PET-OMat-S (machine-learned potential) run on W₈Ge₂GaSi₁₃ in Cm, middle one of the dopant pairs (remark: doubtful: the cells may differ in a second way, such as a distortion that only some of them made, so their differences needn't come from the stated change) finished: binding energy E_b of the defect pair (negative for attraction) = 0.160 eV
PET-OMat-S (machine-learned potential) run on Mg₇InCu₂Ga₂ in I222, closely spaced dopants finished: binding energy E_b of the defect pair (negative for attraction) = 0.154 eV
HSE06 run on Mg₄Cd₄S₂AsTe₅ in P1, closely spaced dopants (remark: doubtful: it includes the strain energy of another functional's geometry) finished: binding energy E_b of the defect pair (negative for attraction) = -0.703 eV
CHGNet 0.3.0 (machine-learned potential) run on SnPt7Al4 in Cm, far pair finished: binding energy E_b of the defect pair (negative for attraction) = 0.249 eV
PET-OMat-S (machine-learned potential) run on Hf₉BiSi₅ in Amm2, middle one of the dopant pairs finished: binding energy E_b of the defect pair (negative for attraction) = -0.350 eV
HSE06 run on Zn13Fe2S6Se9 in P1, far pair (remark: doubtful: the reference from which the result counts may be unsound) finished: binding energy E_b of the defect pair (negative for attraction) = -0.024 eV
PET-OMat-S (machine-learned potential) run on Sr₆Cd₄GeP₇ in C2/m, closely spaced dopants finished: binding energy E_b of the defect pair (negative for attraction) = -0.116 eV
SG4 run on Ta7Nb7V7C12P2 in P1, close pair (remark: doubtful: it includes the strain energy of another functional's geometry) finished: binding energy E_b of the defect pair (negative for attraction) = -1.153 eV